## Tm2S3 (R-3c), electrons
r2SCAN + SOC results
Seebeck coefficient at 600 K and a carrier concentration of 1e+18 cm⁻³: -752 uV/K
Seebeck coefficient at 600 K and a carrier concentration of 1e+19 cm⁻³: -553 uV/K
Seebeck coefficient at 600 K and a carrier concentration of 1e+20 cm⁻³: -355 uV/K
Seebeck coefficient at 600 K and a carrier concentration of 1e+21 cm⁻³: -161 uV/K

## La<sub>2</sub>Al<sub>4</sub>O<sub>9</sub> (Pbam, orthorhombic), conduction electrons
r2SCAN + SOC results
Seebeck coefficient at 600 K and a carrier concentration of 1e+18 cm⁻³: -761 uV/K
Seebeck coefficient at 600 K and a carrier concentration of 1e+19 cm⁻³: -563 uV/K
Seebeck coefficient at 600 K and a carrier concentration of 1e+20 cm⁻³: -365 uV/K
Seebeck coefficient at 600 K and a carrier concentration of 1e+21 cm⁻³: -170 uV/K

## BaY<sub>6</sub>Si<sub>3</sub>B<sub>6</sub>O<sub>24</sub>F<sub>2</sub> (P3m1, trigonal), conduction electrons
HSE06 + SOC results
Seebeck coefficient at 600 K and a carrier concentration of 1e+18 cm⁻³: -564 uV/K
Seebeck coefficient at 600 K and a carrier concentration of 1e+19 cm⁻³: -366 uV/K
Seebeck coefficient at 600 K and a carrier concentration of 1e+20 cm⁻³: -180 uV/K
Seebeck coefficient at 600 K and a carrier concentration of 1e+21 cm⁻³: -42 uV/K

## orthorhombic barium titanate, hole transport
r2SCAN + SOC results
Seebeck coefficient at 600 K and a carrier concentration of 1e+18 cm⁻³: 784 uV/K
Seebeck coefficient at 600 K and a carrier concentration of 1e+19 cm⁻³: 586 uV/K
Seebeck coefficient at 600 K and a carrier concentration of 1e+20 cm⁻³: 388 uV/K
Seebeck coefficient at 600 K and a carrier concentration of 1e+21 cm⁻³: 195 uV/K

## ScGa(BO3)2 (R-3), holes
r2SCAN + SOC results
Seebeck coefficient at 600 K and a carrier concentration of 1e+18 cm⁻³: 832 uV/K
Seebeck coefficient at 600 K and a carrier concentration of 1e+19 cm⁻³: 634 uV/K
Seebeck coefficient at 600 K and a carrier concentration of 1e+20 cm⁻³: 436 uV/K
Seebeck coefficient at 600 K and a carrier concentration of 1e+21 cm⁻³: 243 uV/K

## LuBiO<sub>3</sub> (C2/c, monoclinic), conduction electrons
r2SCAN + SOC results
Seebeck coefficient at 600 K and a carrier concentration of 1e+18 cm⁻³: -563 uV/K
Seebeck coefficient at 600 K and a carrier concentration of 1e+19 cm⁻³: -366 uV/K
Seebeck coefficient at 600 K and a carrier concentration of 1e+20 cm⁻³: -187 uV/K
Seebeck coefficient at 600 K and a carrier concentration of 1e+21 cm⁻³: -76 uV/K

## InTaO3 (C2/m), holes
HSE06 + SOC results
Seebeck coefficient at 600 K and a carrier concentration of 1e+18 cm⁻³: 736 uV/K
Seebeck coefficient at 600 K and a carrier concentration of 1e+19 cm⁻³: 538 uV/K
Seebeck coefficient at 600 K and a carrier concentration of 1e+20 cm⁻³: 339 uV/K
Seebeck coefficient at 600 K and a carrier concentration of 1e+21 cm⁻³: 140 uV/K

## LaMg2NbN4 (Pmn21), holes
r2SCAN + SOC results
Seebeck coefficient at 600 K and a carrier concentration of 1e+18 cm⁻³: 742 uV/K
Seebeck coefficient at 600 K and a carrier concentration of 1e+19 cm⁻³: 544 uV/K
Seebeck coefficient at 600 K and a carrier concentration of 1e+20 cm⁻³: 347 uV/K
Seebeck coefficient at 600 K and a carrier concentration of 1e+21 cm⁻³: 166 uV/K